Computed values

compound  symmetry  case  method  result
monoclinic ThV2O6  C2/m, No. 12  temperature: 300  Boltzmann equation in PET-OMat, on a structure that the potential relaxed and DFT didn't  mean lattice thermal conductivity at 300 K by the Boltzmann equation in a learned potential 5.31 W/(m K); lattice thermal conductivity in its best direction at 300 K by the Boltzmann equation in a learned potential 6.13 W/(m K); lattice thermal conductivity in its worst direction at 300 K by the Boltzmann equation in a learned potential 3.98 W/(m K); ratio of the best direction's lattice thermal conductivity to the worst's at 300 K by the Boltzmann equation in a learned potential 1.54; mean lattice thermal conductivity with one isotope of each element at 300 K by the Boltzmann equation in a learned potential 5.31 W/(m K); mean width of the phonons, as a share of their frequency, at 300 K by the Boltzmann equation in a learned potential 3.09 %
rhombohedral Cd5Bi2  R-3m, No. 166  -  r²SCAN+D4  net magnetic moment 0.00 μB/atom
Cu2SeS  P-4m2  -  r²SCAN+rVV10  calculated band gap 0.00 eV
Sr2LaO3  Immm  -  r2SCAN meta-GGA  shear modulus 60 GPa; Young's modulus 152 GPa
Y5ScN6  C2/m  -  Boltzmann equation in r²SCAN  ratio of the best direction's lattice thermal conductivity to the worst's at 300 K by the Boltzmann equation in r2SCAN 1.04; lattice thermal conductivity in its worst direction at 300 K by the Boltzmann equation in r2SCAN 7.61 W/(m K); mean width of the phonons, as a share of their frequency, at 300 K by the Boltzmann equation in r2SCAN 3.02 %; mean lattice thermal conductivity at 300 K by the Boltzmann equation in r2SCAN 7.70 W/(m K)
YTa2O5N  P21  -  HSE06, on the structure from r²SCAN  electronic permittivity in HSE06 4.97
tetragonal TlYS4  I4/mcm, No. 140  -  G0W0@r²SCAN, with spin-orbit coupling where it matters, averaged at 300 K, over all directions  mean electron mass by G0W0 0.53 mₑ
tetragonal Ba4PdP2  I-42d, No. 122  -  HSE06 hybrid DFT  calculated least direct gap 0.99 eV
MgIn4P4Te  Imm2  -  r²SCAN+rVV10  density 4.54 g/cm³; energy above competing phases 35 meV/atom; cohesive energy 3.36 eV/atom
tetragonal CuAuWTe4  P-42c, No. 112  temperature: 600, bands: hse06, carriers: holes, doping: 19  strained cells' levels (r²SCAN, without spin-orbit coupling)  holes' deformation potential 1.1 eV
tetragonal La5AuTe4  I4/m, No. 87  -  r2SCAN meta-GGA  formation energy -1.65 eV/atom
CePd6O8  Fm-3m  -  r2SCAN meta-GGA  density 6.72 g/cm³; energy above competing phases 7 meV/atom; cohesive energy 4.63 eV/atom
wolframite-type nickel(II) molybdate  -  -  r²SCAN+U  density 5.69 g/cm³; energy above competing phases -65 meV/atom
trigonal MnCo2  P-3m1, No. 164  -  r2SCAN meta-GGA  formation energy -0.04 eV/atom
tetragonal LiZnGaGeP2S2  P-421m, No. 113  -  Boltzmann equation in r²SCAN  share of the lattice thermal conductivity that is tunnelling between modes at 300 K by the Boltzmann equation in r2SCAN 0.72 %; ratio of the lattice thermal conductivity in r2SCAN at 300 K in the best direction to that in the worst 1.1; lattice thermal conductivity in r2SCAN at 300 K in the worst direction 16.59 W/(m K); mean width of the phonons, as a share of their frequency, in r2SCAN at 300 K 0.9 %; mean lattice thermal conductivity at 300 K by the Boltzmann equation in r2SCAN 17.68 W/(m K)
orthorhombic WNiB  Pnma, No. 62  -  DFT (PBEsol)  shear modulus 176 GPa; Young's modulus 449 GPa